* TiTa (Cmmm): PET-OMAD-S (machine-learned potential) isotropic shear modulus μ (Hill approximation) 16.15 GPa, polycrystalline Young's modulus (Hill) 46.57 GPa, ν_VRH 0.442, polycrystalline P-wave velocity 3.724 km s⁻¹, polycrystalline transverse sound velocity 1.202 km s⁻¹, elastic Debye temperature θ_D 158.4 K